Simulation summary

According to PET-OMAD-S+D3(BJ) (machine-learned potential), Ga2Cd2S5 (#164) has a formation energy of -0.7 eV/atom.